First-principles data

Task: estimate the HSE result for Li3ScB2O6 (P2_1/c).
Answer: calculated E_gap 6.7 eV

Task: estimate the r²SCAN result for MoVSi (P-62m).
Answer: calculated E_gap 0.0 eV

Task: estimate the HSE result for Ga4MnHgSe8 (C2).
Answer: calculated E_gap 2.2 eV

Task: estimate the r²SCAN result for Ga4AuAg3Ca2 (P-4m2).
Answer: calculated E_gap 0.0 eV

Q: What does HSE give for V2NaSe3S (Pm)?
A: The calculated E_gap is 0.3 eV.

Q: What does r²SCAN give for AlAu2Pd5 (I4/mmm)?
A: The calculated E_gap is 0.0 eV.

Task: estimate the HSE result for NbInNiS3 (Cmcm).
Answer: calculated E_gap 0.0 eV

Q: What does r²SCAN give for PdIrY2 (Fm-3m)?
A: The calculated E_gap is 0.0 eV.

Task: estimate the HSE result for Sn2CaRa3O6 (P-3m1).
Answer: calculated E_gap 2.5 eV

Task: estimate the r²SCAN+U result for VCdTl2F6 (Fm-3m).
Answer: calculated E_gap 0.7 eV

Task: estimate the r²SCAN+rVV10 result for C2H3F2NO (P2_1/c).
Answer: calculated E_gap 4.8 eV

Task: estimate the r²SCAN+rVV10 result for AuYBaTeSe2 (Cmcm).
Answer: calculated E_gap 1.2 eV

Q: What does r²SCAN+U+rVV10 give for VAg2Rb3Br9 (P-3m1)?
A: The calculated E_gap is 0.0 eV.

Task: estimate the HSE result for PuNpTe6 (Amm2).
Answer: calculated E_gap 0.0 eV

Task: estimate the HSE result for PdAg2K3F9 (P-3m1).
Answer: calculated E_gap 0.5 eV

Q: What does HSE give for TiMn7Ca7SrO22 (Cm)?
A: The calculated E_gap is 0.0 eV.

Task: estimate the r²SCAN+rVV10 result for Re2SeS3 (P-1).
Answer: calculated E_gap 1.1 eV

Task: estimate the HSE result for CoCa7N6 (Pbcn).
Answer: calculated E_gap 2.0 eV

Task: estimate the r²SCAN result for Y2VRu3 (P63/mmc).
Answer: calculated E_gap 0.0 eV

Task: estimate the HSE result for Tl3NaRb2Cl6 (C2/m).
Answer: calculated E_gap 4.5 eV

Task: estimate the HSE result for AgTl2NaF8 (I-4m2).
Answer: calculated E_gap 1.1 eV

Task: estimate the GW (G₀W₀@r²SCAN) result for SiO2 (P6_322).
Answer: calculated E_gap 9.4 eV
When SiO2 (hexagonal, P3121) is measured, the band gap is 8.9 eV (direct).

Q: What does r²SCAN+rVV10 give for C12H8FeN2 (P2_1/m)?
A: The calculated E_gap is 2.8 eV.

Task: estimate the r²SCAN+rVV10 result for Bi2SeS2 (Immm).
Answer: calculated E_gap 1.1 eV